{"compound": "CaLaAlO4", "space_group": "I4mm", "system": "(101) surface", "method": "r2SCAN", "surface energy σ [J m-2]": 1.47}
{"compound": "orthorhombic TlNaS3", "space_group": "Cmc21, #36", "system": "(1 1 0) facet", "method": "r2SCAN+rVV10", "surface energy σ [J m-2]": 0.33}
{"compound": "CsMgCl3", "space_group": "P63/mmc", "system": "(11-20) surface", "method": "r2SCAN+rVV10", "surface energy σ [J m-2]": 0.28}
{"compound": "Pb2ZrTiO6", "space_group": "I4mm", "system": "(001) surface", "method": "r2SCAN", "surface energy σ [J m-2]": 0.75}
{"compound": "Zr6Pd7Al16", "space_group": "Fm-3m", "system": "(100) surface", "method": "r2SCAN", "surface energy σ [J m-2]": 1.92}
{"compound": "Pb2TiO(SeO3)2ClF", "space_group": "P21", "system": "(111) surface", "method": "r2SCAN+rVV10", "surface energy σ [J m-2]": 0.57}
{"compound": "Pt2Si3", "space_group": "P63/mmc", "system": "(10-11) surface", "method": "r2SCAN", "surface energy σ [J m-2]": 1.26}
{"compound": "tetragonal ordered MgSn0.5Si0.5N2", "space_group": "I-42m, #121", "system": "(1 0 2) facet", "method": "r2SCAN+rVV10", "surface energy σ [J m-2]": 2.10}